formula & symmetry & theory & density of electronic states g(E) within roughly 0.2 eV on either side of the Fermi level [states/eV per atom] \\
\hline
Bi2Te3-type In$_{2}$Te$_{3}$ & R-3m & DFT (LDA) & 0.287 \\